Computed values

ZrCo7 (space group P-6m2) by PBEsol+SOC → density of states within about 0.2 eV of the Fermi level 1.135 states/eV per atom, largest spin moment on one atom 1.511 μB, largest orbital moment on one atom, in size 0.075 μB
SrMnF6 (space group P312), in the unit cell of CaMnF6 by DD-RSH-CAM → largest spin moment on one atom 3.084 μB
B4PAsSb2 (space group Amm2), at 1 GPa by DFT (PBEsol) → elastic Debye temperature 589.8 K
Ta4AuC2As (space group P-6m2), -1.6% biaxial strain in the (0001) plane by PET-MAD-S 1.6 (machine-learned potential) → volume 14.3 Å³ per atom
RbCaSbBr6 (space group P-31c) by r2SCAN meta-GGA → formation energy -1.66 eV per atom
arsenic trisulfide (As2S3) (space group P-1) by rev-vdW-DF2 → calculated band gap 1.55 eV; vs expt.: As2S3 (amorphous): optical gap 2.32 eV (Tauc plot)
C14H12F4At2N2 (space group P21/c) by r²SCAN+D3(BJ) (remark: doubtful: two programs disagree under rVV10) → hole mass (harmonic mean over directions) 3.687 m_e
LaClAt2 (space group R3m) by r²SCAN+rVV10 → electron effective mass 0.94 electron masses